Calculated properties

Calculations on the (100) surface of LaAuN (P4/nmm) (7.3 Å film) with HSE06 hybrid DFT yield a calculated VBM–CBM gap of 0.0 eV.